DFT results

formula; case; functional; remark; result
gas-phase atomization of LaS to La + S; -; PBE0-D3(BJ)//ωB97X-D3(BJ); "not checked against measurements; includes a large, rough spin-orbit shift; an atom's spin-orbit lowering may be too small"; BDE(0 K) 5.77 eV
clean Ru(0001) surface; "reaction [C4H11O3P]* + Ru(PhEt)(Et-chd) → [C4H11O3P]Ru(PhEt)* + Et-chd (Ru(PhEt)(Et-chd) = (1-ethyl-1,4-cyclohexadiene)(ethylbenzene)ruthenium) at a full inhibitor layer of butylphosphonic acid (bound by BuPO3H2 → PC4H10O3* + ½ H2; 5.7 per nm²), less one molecule per cell,, supercell area 1.57 nm², p_gas = 10 Pa"; transition-state theory on r2SCAN+rVV10; "not checked against measurements; from a constrained structure, not a true saddle; the reference layer relaxed to a lower form; with estimated vibrations"; "kB T² d ln k/dT for the reaction from the adsorbed state at 250 °C 4.88 eV; log10(A / s⁻¹) for the reaction from the adsorbed state at 250 °C 15.0; log k (base 10, k in s⁻¹) for the surface reaction from the adsorbed state at 250 °C -32.0; lg of the reactive collision probability at the surface at 250 °C -44.6"
gas-phase dissociative electron attachment e⁻ + Ti(SiH3)(OMe)3 → Ti(SiH3)(OMe)2 + OCH3⁻; -; ωB97M-V//ωB97X-D3(BJ); not checked against measurements; Eth (thermochemical, 0 K) 2.73 eV
layered hexagonal (held flat) AlN with Sc on 25% of the cation sites; clamped to the wurtzite phase's (0001) plane at -2% biaxial strain, one quasi-random Al36Sc12N48 cell; HSE06 on r2SCAN+rVV10 geometries; not checked against measurements; ΔE relative to the wurtzite film 434.1 meV per formula unit